Computed values

formula; space group; method; calculated Eg [eV]
hexagonal NaKO; P-62m; r2SCAN; 2.5
SrYHg2; Fm-3m; r2SCAN; 0.0
trigonal Pb3I2Br4; P-3m1; HSE06; 3.1
monoclinic NiAsP; Cc; HSE06; 1.2